Compound & Symmetry & System & Functional & Remark & Result \\
\hline
tetragonal Al$_{8}$Mn$_{4}$Pr (1 0 0) surface & I4/mmm, #139 & Al-terminated, with Al and 4 Mn beneath & r2SCAN & - & work function φ 4.5 eV \\
rhombohedral Ga$_{2}$CaAs$_{2}$ & R-3m, #166 & H at an interstitial site (H$_\text{i}$) & r²SCAN with HSE06 band edges & - & (0/-1) acceptor level above the valence band 0.01 eV; (0/-1) acceptor level below the conduction band 0.39 eV \\
AgNi(SO4)2 & R-3 & - & r2SCAN & - & E$_{hull}$ 56 meV per atom; atomisation energy per atom 4.17 eV atom⁻¹; density ρ 4.36 g/cc \\
MgSiAsP & Cc & - & r2SCAN & - & E$_{f}$ -0.5 eV atom⁻¹ \\
orthorhombic hafnium diarsenide (1 0 0) surface & Pnma, #62 & As-terminated, with As and Hf beneath & r2SCAN & - & work function φ 4.9 eV \\
trigonal ordered W$_{0.25}$Mo$_{0.75}$SeS (0001) surface & P3m1, #156 & Se-terminated, with Mo, Se, Se, Mo, Se, S and W beneath, from the bulk band edges & r²SCAN+rVV10 & - & IP 5.3 eV \\
tetragonal AlBaGeF (1 0 2) surface & P4/nmm, #129 & AlF-terminated, with BaGe beneath & r2SCAN & - & surface energy σ 0.6 J/m² \\
rhombohedral ordered LiTa$_{0.125}$Nb$_{0.875}$O$_{3}$ & R3, #146 & missing O atom (v$_\text{O}$), site 9b at 0.02 0.67 0.22 & DD-RSH-CAM & further charges may be stable & emission FWHM at 300 K for hole capture in charge state +1 0.78 eV \\
tetragonal CoHf$_{4}$P (0 0 1) surface & P4/mcc, #124 & CoP-terminated, with 4 Hf beneath & r2SCAN & - & work function φ 4.1 eV \\
orthorhombic CdHg$_{2}$Te$_{2}$Se (1 1 0) surface & Cmc2$_{1}$, #36 & Cd-terminated, with HgTeSe beneath & r²SCAN+rVV10 & - & outward relaxation of surface Cd atoms relative to the slab center -0.68 Å \\
δ-gallium monoselenide & P6$_{3}$mc, #186 & H at an interstitial site (H$_\text{i}$), in the growth that favours it most & r²SCAN+rVV10 with HSE06 band edges & - & formation energy (E$_{F}$ = E$_{g}$/2) 1.66 eV \\
orthorhombic SiSeS & Cmmm, #65 & Al at the Si position (Al$_\text{Si}$) & r²SCAN+rVV10 with HSE06 band edges & further charges may be stable & number of unpaired electrons (q = 0) 1; number of unpaired electrons (q = -1) 0.00 \\
KBiSe2 & R-3m & (10-11) surface, ending in half a plane of Bi over Se, from the bulk band edges & r²SCAN+rVV10 & - & IP 4.7 eV \\
orthorhombic CaScO$_{4}$B (0 1 0) surface & Pnma, #62 & terminated by half a layer of CaScO$_{4}$B, with CaScO$_{4}$B beneath & r2SCAN & - & energy of the lowest unoccupied surface state below the CBM 0.40 eV; mean of the two principal surface stresses (tension positive) 0.4 N/m \\
orthorhombic ordered Cd$_{0.5}$Zn$_{0.5}$O & Pna2$_{1}$, #33 & antisite Zn on the Cd sublattice (Zn$_\text{Cd}$), in the growth that favours it most & r²SCAN with HSE06 band edges & - & formation energy at the VBM for charge state 0 -0.07 eV \\
wurtz-stannite SnCdLi$_{2}$S$_{4}$ & - & antisite Li on the Sn sublattice (Li$_\text{Sn}$), in the growth that favours it most & r²SCAN with HSE06 band edges & - & formation energy at the VBM for charge state +3 -1.08 eV; formation energy at the VBM for charge state +2 0.09 eV; formation energy at the VBM for charge state +1 0.91 eV; formation energy at the VBM for charge state 0 2.78 eV; formation energy at the VBM for charge state -1 4.04 eV; formation energy at the VBM for charge state -2 6.51 eV \\